- ordered Hf0.5Ti0.5S3 (Pm): HSE06+D3 calculated band gap E_g 1.44 eV
- AlB2 (Immm): r2SCAN meta-GGA formation energy per atom 0.04 eV per atom [experimental value: AlB2 (P6/mmm): formation enthalpy = -66.94 kJ/mol, or -0.2313 eV/atom (298 K)]